Within hybrid DFT (HSE06), stannite Cu2ZnGeS4 [I-42m] is found to have a calculated smallest direct band-gap energy E_g,dir of 1.67 eV. As measured, Cu2ZnGeS4 (I-42m) has a band gap of 2.25 eV (stannite, 300 K, direct). Within hybrid DFT (HSE06), AgZn2GaS4 [I-42m] is found to have a HSE06 conduction-band complexity factor of 1, a HSE06 electron effective mass along the lightest direction of 0.20 mₑ, an effective mass m* of electrons along the axis of largest mass from the HSE06 hybrid functional of 0.21 mₑ, a min[E_CB2(k) − E_CB1(k)] for k near the CBM (HSE06) of 1.33 eV, an assured HSE06 conduction-band complexity factor of 1 and an assured HSE06 electron DOS effective mass of 0.20 mₑ. La2SeS2 [P-3m1] was studied in r2SCAN, of the electrons alone, at long wavelengths, where its birefringence equals 0.030 and its refr. index equals 2.515. Ag2MgGeTe4 [I-42m] was studied in hybrid DFT (HSE06), where its a-axis lattice thermal conductivity at room temperature (BTE, HSE06) equals 1.48 W m⁻¹ K⁻¹, its HSE06 phonon thermal conductivity in the b direction at room temperature from Boltzmann transport theory equals 1.48 W m⁻¹ K⁻¹, its lattice thermal conductivity along the c axis at room temperature (BTE, HSE06) equals 1.12 W m⁻¹ K⁻¹, its phonon mean free path at which the normalized cumulative κ_L reaches 0.5 (BTE with HSE06, T = 300 K) equals 42.0 nm, its Tr(κ_L)/3 of the isotope-pure crystal at room temperature from the phonon Boltzmann equation with HSE06 equals 1.38 W m⁻¹ K⁻¹ and its four-phonon scattering fraction for heat-carrying phonons at room temperature (BTE, HSE06) equals 23.0 %.